Formula & Space group & Functional & Result \\
\hline
BaCuGaPd & R3m & DFT-HSE06 & B$_0$ 52 GPa \\
AsAu$_2$Ba$_2$BiPt$_2$Sb$_2$ & Pm & SOGGA11 & cell volume per atom 25.1 Å³/atom \\